Computed values

We ran r²SCAN+rVV10 on monoclinic BaAl₂TeI₆ (Cc) and found that its ρ is 4.24 g/cm³, its energy above the lowest-energy combination of other phases is 37 meV atom⁻¹ and its atomization energy per atom is 3.19 eV atom⁻¹.

When MgSn2F6 (P3m1) is calculated with HSE06, the theoretical minimum vertical gap between the valence and conduction bands is 5.35 eV and the theoretical band gap with SOC is 5.08 eV.